First-principles data

1. CoCuSn8 (C222, No. 21): SevenNet-l3i5 (machine-learned potential) formation enthalpy 0.0 eV atom⁻¹
2. CoZnZr (Cmcm, No. 63), uniaxial strain ε = +1.6% along [001]: r2SCAN meta-GGA largest Zr–ligand distance in the first coordination shell 3.350 Å, strain averaged over the two transverse directions -0.493 %
3. Zn2TeSe (Cm), +2.4% biaxial strain in the (001) plane: GGA-PBEsol (remark: doubtful) ⟨ε_∞⟩ 6.910, directionally averaged long-wavelength refractive index 2.629
4. CsGaH2 (Cmcm, No. 63): BLYP computed E_g^dir 1.020 eV
5. Bi2S3SbSc6 (C2/m, No. 12), uniaxial strain ε = +1.6% along [010]: optB88-vdW computed VBM–CBM gap 0.0 eV
6. Ge11Sn5 (P3m1): PET-MAD-S 1.6 (machine-learned potential) volume 27 Å^3/atom
7. ordered Mg0.2Zn0.8O (I-4m2, No. 119): GGA-PBEsol m_e* 0.18 m_0
8. Ag3Pt (I4/mmm, No. 139): PET-MAD-S 1.6 (machine-learned potential) softest optical mode frequency at q = 0 (negative if unstable) 106.1 cm⁻¹